OH-terminated α-cristobalite SiO2(101) with 4.9 single Si-OH groups per nm², band of the bend of CH bonded to two C and Ir (mixed with the Si-O stretch of OH bonded to Si; the 3rd highest in wavenumber of 5 such; one mode per cell) at the reacting site after the step O-H* + Ir(MeCp)(chd) → O-Ir(chd)* + MeCpH (chd = 1,3-cyclohexadiene), 1.6 nm² surface cell / rev-vdW-DF2 (remark: not checked against measurements; the product may have lower forms) / infrared intensity (per cell, field normal to the surface) 16 km/mol